compound  space group  case  functional  remark  result
BiGaO3  Pcca  -  mBEEF  doubtful: it includes the strain energy of another functional's geometry  heat of formation -1.7 eV/atom
CoAu2AgIn(11-20) slab  P3m1, #156  film thickness 8.7 Å  HISS  -  theoretical electronic band gap 0.0 eV
sodium peroxide(110) slab  Cmce, #64  film thickness 8.6 Å  TASK  -  ionization potential 3.0 eV
KAgF2  Pmma  -  PET-MAD-S 1.6 (machine-learned potential)  doubtful: the cell and its end members may not have kept one structure  ΔH_mix relative to AgF (P63/mmc) and KF (P63/mmc) 48.42 meV per atom
Al3AsSb2(100) slab  I-4m2, #119  film thickness 4.3 Å  r2SCAN+rVV10  -  surface energy 0.7 J/m2
Ca6Zn5Ga(010) slab  Cmmm, #65  film thickness 22.9 Å  HISS  -  electron work function 3.1 eV
Fe2Ge(001) slab  I4/mmm, #139  film thickness 11.6 Å  r2SCAN+rVV10  -  N(E) within ~0.2 eV of EF 0.709 states/eV per atom; spin polarisation in the vicinity of the Fermi level -45.98 %; max. atomic spin moment ms 2.753 μB
Zn3Ta2O8  C2/c, #15  bismuth on the zinc site (Bi_{Zn}) (site 1 of 2), 1/6 substitution  MACE-MPA-0 (machine-learned potential)  -  ΔE_sub 2.2 eV
Mn2Fe2PdNi  Amm2, #38  -  HSE06  -  net magnetic moment μ 2.4 μB per atom
ordered LaIn0.5Ga0.5  P4/mmm, #123  -  r2SCAN  -  heat of formation -0.6 eV/atom
Mg2PbS3  P-3m1  (11-20) surface, 9.5 Å film  WC  -  CBM depth below vacuum 3.8 eV
CaPtAl  Pbcm, #57  -  r2SCAN+SOC  -  N(E) within ~0.4 eV of EF 0.422 states/eV per atom
RuPt  P4/nmm, #129  neutral ruthenium on the platinum site (Ru_{Pt}), 36-atom simulation cell  r2SCAN+SOC  -  N(E) within ~0.4 eV of EF 0.941 states/eV per atom
cubic indium germanate  -  copper on the germanium site (Cu_{Ge}), 1/8 substitution  HSE06  -  theoretical highest occupied to lowest unoccupied eigenvalue gap 1.339 eV; net spin magnetisation per cell 1 μB; max. atomic spin moment ms 0.516 μB
NbSn5  Pmma, #51  neutral oxygen interstitial defect (O_{i}), 24-atom host supercell, Sn-rich regime  HSE06  doubtful: it includes the strain energy of another functional's geometry  formation energy E_f -1.6 eV
TaTiSi3C5  Cm, #8  -  r2SCAN  -  mean nearest-neighbour (NN) distance of titanium for a coordination number of 4 2.050 Å; mean nearest-neighbour (NN) distance of tantalum for a coordination number of 4 2.068 Å
Ba8Pd3Cu  R-3m, #166  indium on the palladium site (In_{Pd}), 1/6 substitution  HSE06  -  N(E) within ~0.4 eV of EF 0.728 states/eV per atom
ordered Mg0.2Hg0.6Zn0.2Te(11-20) slab  R3m, #160  film thickness 4.5 Å  HSE06  -  CBM depth below vacuum 3.3 eV
orthorhombic copper germanate  -  bismuth on the germanium site (Bi_{Ge}), doped with 12.5% bismuth  evGW@r2SCAN  not the ground state  theoretical highest occupied to lowest unoccupied eigenvalue gap 2.075 eV
Ba2PtCu  R3m, #160  -  r2SCAN+SOC  -  N(E) within ~0.2 eV of EF 0.839 states/eV per atom
Y2Sc2GeBiTe2  P2/m  -  PBEsol  -  bulk elastic modulus 66 GPa
Ni2CuAl2(11-20) slab  P3m1, #156  film thickness 7.9 Å  TM  -  electron work function 4.7 eV
ZrIr2Zn  Fm-3m, #225  -  PBEsol  -  heat of formation -0.6 eV/atom
Au2SnBi  P-6m2, #187  silicon on the bismuth site (Si_{Bi}), 1/8 substitution  r2SCAN  -  lattice constant a 4.444 Å; unit-cell edge length c 5.626 Å; average bond length at the dopant site (6 nearest neighbors) 2.575 Å; volume change per atom -1.901 %
Ga5NAs4(100) slab  Imm2, #44  film thickness 3.8 Å  BEEF-vdW  -  theoretical electronic band gap 1.9 eV
disilicon dinitride oxide  Cmc21, #36  cobalt on the silicon site (Co_{Si}), 1/16 substitution  HISS  -  theoretical highest occupied to lowest unoccupied eigenvalue gap 2.355 eV; net spin magnetisation per cell 5 μB; max. atomic spin moment ms 3.009 μB
ordered Sr0.8Ca0.2S(100) slab  I4/mmm, #139  film thickness 4.2 Å  r2SCAN+rVV10  -  CBM depth below vacuum 1.7 eV
GdPd2Ga3  P6/mmm, #191  -  PBEsol  -  atomic volume 17 Å³/atom
La2TiIr3Si4  C222, #21  zinc on the silicon site (Zn_{Si}) (site 2 of 3), 1/12 substitution  r2SCAN+SOC  doubtful: it includes the strain energy of another functional's geometry  ΔE_sub 1.2 eV
ordered ZnW0.5Mo0.5N2(11-20) slab  P-6m2, #187  film thickness 7.2 Å  r2SCAN  doubtful  electron work function 4.1 eV
BaCoSi  P4/nmm  (100) surface, 7.8 Å film  r2SCAN+rVV10  -  N(E) within ~0.2 eV of EF 0.630 states/eV per atom; spin polarisation in the vicinity of the Fermi level 4.84 %; max. atomic spin moment ms 0.307 μB
Co4NiAl3  R3m, #160  -  r2SCAN  -  net magnetic moment μ 0.8 μB per atom